Computed values

compound  system  theory  remark  activation barrier from the start of the path [eV]  barrier height measured from the separated reactants [eV]
OH-terminated α-cristobalite SiO₂(101) with 4.9 OH nm⁻² as single silanols  reaction Sn-O-H* + SiMe3(NMe2) → Sn-O-SiMe3* + HNMe2 (next cycle's ligand exchange; following O-H* + SnCl4 → O-SnCl3* + HCl and then O-SnCl3* + H2O → O-SnCl2(OH)* + HCl and then O-SnCl2(OH)* + H2O → O-SnCl(OH)2* + HCl and then O-SnCl(OH)2* + H2O → O-Sn(OH)3* + HCl; the grafted Sn is bonded to one O and one OH of the surface), 1.63 nm² surface cell  RPBE//r2SCAN+rVV10  r2SCAN+rVV10 missed its lab check on barriers; a barrierless path may exist; a higher saddle may lie on the way; the reference surface relaxed to a lower form; the saddle covers only a later part of the step; the starting fragment isn't quite the equation's  0.86  0.76